DFT results

According to Hartree-Fock, CuSTeY (P21/c) has a calculated band gap of 6.71 eV.

At the hybrid DFT (HSE06) level, ScTiP2 (R-3m) (on the lattice of ScHfP2) shows a calculated band gap of 0.00 eV.

According to DFT-PBEsol, AsMnPSn (I212121) (remark: not the ground state) has a calculated band gap of 0.00 eV.

According to HLE17, CrPdTe4 (P2/m) has a calculated band gap of 0.00 eV.

At the hybrid DFT (HSE06) level, Hf2Ni3Si4 (P-3m1) shows a calculated band gap of 0.00 eV.

According to r2SCAN+SOC, fergusonite LuNbO4 (uniaxial [010] strain of -2%) has a calculated band gap of 4.06 eV.

At the hybrid DFT (HSE06) level, MgPbS2 (Pmc21) (constrained to the MgHgS2 lattice) shows a calculated band gap of 1.37 eV.

According to hybrid DFT (HSE06), Al5W (R32) (+2% isotropic strain within the (10-10) plane) has a calculated band gap of 0.00 eV.

At the r2SCANh level, AgAuBr6Cs8 (Immm) shows a calculated band gap of 2.96 eV.

At the HSE06@PBE level, HfO5W (C2/m) (uniaxial [001] strain of +0.5%) shows a calculated band gap of 3.78 eV.

According to hybrid DFT (HSE06), MgPbS2Se2Zn2 (Cm) has a calculated band gap of 1.79 eV.

At the DD-RSH-CAM level, Mg4O8SiSn (P3m1) shows a calculated band gap of 6.85 eV.

At the HSE06+D3(BJ) level, C16H28AgN2O2 (C2/c) (remark: doubtful: the cells may be in different spin or electronic states, so their differences needn't come from the stated change) shows a calculated band gap of 0.00 eV.

At the hybrid DFT (HSE06) level, Sn2GeO3 (C2/c) shows a calculated band gap of 0.00 eV.

At the SCAN0 level, Al2CdTe4 (P-42m) shows a calculated band gap of 3.11 eV.

According to hybrid DFT (HSE06), C3LuNY7 (R3m) (under 3 GPa pressure) has a calculated band gap of 0.00 eV.